First-principles data

| Crystal | Symmetry | System | Theory | Result |
|---|---|---|---|---|
| monoclinic K2Ta2MoTeO12 | C2, No. 5 | (001) face | r²SCAN | specific surface energy 0.77 J m⁻² |
| tetragonal Zn3Al2GeSe8 | P-4, No. 81 | - | the study of doping limits (r2SCAN+rVV10, against HSE06's band edges) | p-type doping limit above the VBM 0.62 eV; n-type Fermi-level limit below E_C 0.62 eV; doping limit (lesser of n-type and p-type) 0.62 eV |
| hexagonal Ti2AuO | P63/mmc, No. 194 | - | r²SCAN | elastic shear modulus 67 GPa; E-modulus 178 GPa |
| In3TaTe4 | I-43m | (110) surface | r²SCAN | ionisation energy 5.03 eV |
| tetragonal MgAs2O4 | P42/mbc, No. 135 | - | r²SCAN | weighted surface energy of the Wulff shape 0.43 J m⁻²; percentage of total facet area from the dominant form in the equilibrium morphology 49 %; degree of flatness of the equilibrium particle shape 1; crystal elongation from the Wulff construction 1.71; sphericity of the Wulff shape 0.87; formation energy at a particle size of 5 nm -1.773 eV/atom |
| Ce3CmO8 | Pm-3m | (111) surface, on: anion | r²SCAN | ΔE_H* (anion site) -2.01 eV |
| rhombohedral Nb3Pd2Se2S4 | R3m, No. 160 | (0001) face | r²SCAN | specific surface energy 0.04 J m⁻² |
| trigonal Th2O2S | P-3m1, No. 164 | - | r²SCAN | elastic shear modulus 68 GPa; E-modulus 177 GPa |